Computed values

compound  symmetry  system  method  result
BN  F-43m  C on N's site next to C on N's site, charge +1, spin 1/2, about C2v symmetry  HSE06 hybrid DFT  N↑ − N↓ summed over all B atoms 0.12 electrons; N↑ − N↓ summed over all C atoms 0.33 electrons; N↑ − N↓ summed over all N atoms 0.56 electrons
4H-SiC  -  B_C–Ge_Si pair, 4H, charge state 0, S = 1/2, hexagonal Si and quasi-cubic C sites, approximately C1 symmetry  PBEsol on HSE06 geometries  N↑ − N↓ summed over all B atoms 0.23 electrons; N↑ − N↓ summed over all C atoms 0.58 electrons; N↑ − N↓ summed over all Ge atoms 0.05 electrons; N↑ − N↓ summed over all Si atoms 0.14 electrons